DFT results

Crystal & Space group & System & Method & Cell volume per atom [Å³/atom] \\
\hline
In$_{4}$N$_{3}$P & Pm, No. 6 & - & DFT-PBEsol & 18 \\
As$_{4}$Se$_{3}$ & R-3m, No. 166 & - & HSE06+D3(BJ) & 21 \\
In$_{3}$AlN$_{4}$ & R3m, No. 160 & - & DFT-PBEsol & 14 \\
Zr2InN & P63/mmc & +1.5% uniaxial strain along [0001] & DFT-r2SCAN & 18 \\